Computed values

Formula & Space group & Method & Volume [Å³/atom] \\
\hline
silver manganese fluoride AgMnF3 & #140 & r2SCAN+U & 13.4 \\
cesium thallium gallium fluoride Cs2TlGaF6 & #225 & PBE & 20.4 \\